{"formula": "Cd2MgSeTe2", "sg": "No. 44", "xc": "r²SCAN", "average electron effective mass [m0]": 0.13}
{"formula": "SrLaAg2P2", "sg": "P-3m1", "xc": "LDA", "cell volume per atom [Å^3/atom]": 22}
{"formula": "HfPtSSe3", "sg": "No. 156", "xc": "r2SCAN+D3(BJ)", "E_f [eV per atom]": -1.1}
{"formula": "NiBiSe", "sg": "No. 31", "xc": "HSE", "E_f [eV per atom]": -0.3}
{"formula": "Ti4AgC2Sb", "sg": "No. 187", "xc": "vdW-DF-cx", "cell volume per atom [Å^3/atom]": 14}
{"formula": "Ca2CdO3", "sg": "No. 71", "xc": "HSE", "calculated energy gap [eV]": 2.1}
{"formula": "LaCoSi3", "sg": "No. 42", "xc": "r2SCAN+rVV10", "D(E) averaged from about 0.4 eV below to about 0.4 eV above EF [states/eV per atom]": 0.339}
{"formula": "LiSi2P3", "sg": "No. 44", "case": "under +0.75% shear between [001] and [100]", "xc": "SOGGA11-X", "calculated energy gap [eV]": 2.6}
{"formula": "Be2Ge2P3Bi", "sg": "No. 5", "xc": "mBEEF", "average electron effective mass [m0]": 0.32}
{"formula": "TiPtIn", "sg": "No. 194", "xc": "r2SCAN+rVV10", "E_f [eV per atom]": -0.7}
{"formula": "Rb2LiZrOF5", "sg": "No. 107", "xc": "r2SCAN+D3(BJ)-ATM", "cell volume per atom [Å^3/atom]": 15}
{"formula": "Hg6S5Se", "sg": "No. 157", "xc": "PET-OMat-S (machine-learned potential)", "E_f [eV per atom]": -0.1}
{"formula": "Ga3P2As", "sg": "P3m1", "case": "-0.75% biaxial strain in the (0001) plane", "xc": "WC", "calculated energy gap [eV]": 1.1}
{"formula": "ZrRhBi", "sg": "No. 216", "case": "biaxially strained by -1% in the (001) plane", "xc": "SCAN", "calculated direct gap Eg,dir [eV]": 1.538}
{"formula": "HfSiC2", "sg": "No. 186", "case": "at a pressure of 5 GPa", "xc": "WC", "cell volume per atom [Å^3/atom]": 13}
{"formula": "TlKHgTe", "sg": "No. 216", "xc": "HSE", "theoretical density [g cm⁻³]": 6.835, "mean nearest-neighbor separation [Å]": 3.560, "lattice constant a [Å]": 8.221, "mean bond length between the Tl site and its 8 nearest neighbours [Å]": 3.560}
{"formula": "SrCu2Te2", "sg": "No. 139", "case": "uniaxial ε_[100] = +2.4%, ε⊥ = 0", "xc": "r²SCAN", "E_strain [meV atom⁻¹]": 4.416, "longitudinal stress in uniaxial tension (+) or compression (−) [GPa]": 2.360}
{"formula": "InSi3C3N", "sg": "No. 6", "xc": "mBJ", "average electron effective mass [m0]": 0.48}
{"formula": "Y2O2Te", "sg": "No. 139", "case": "at a pressure of 10 GPa", "xc": "HSE", "cell volume per atom [Å^3/atom]": 17}
{"formula": "Pt8NiAu", "sg": "P4/m", "xc": "LDA", "D(E) averaged from about 0.4 eV below to about 0.4 eV above EF [states/eV per atom]": 1.469, "spin polarization ratio near the Fermi energy [%]": -8.79, "maximum site-projected spin moment [Bohr magnetons]": 0.454}
{"formula": "Hf2FePd9", "sg": "No. 164", "xc": "GGA-PBEsol", "remark": "not the ground state", "cell volume per atom [Å^3/atom]": 15}
{"formula": "Tl2ZrCl4IBr", "sg": "No. 8", "case": "ε_biax = +4.5% in the (001) plane, all other strains zero", "xc": "r²SCAN", "remark": "without LO-TO splitting", "ω_max(Γ) [cm^-1]": 296}
{"formula": "PbCd3S4", "sg": "No. 8", "case": "biaxially strained by +1% in the (100) plane", "xc": "GGA-PBEsol", "E_strain [meV atom⁻¹]": 1.160, "average in-plane normal stress (+ tensile, − compressive) [GPa]": 0.730}
{"formula": "Ag2PbTe3", "sg": "No. 44", "xc": "PET-OMat-S (machine-learned potential)", "bulk modulus K [GPa]": 35}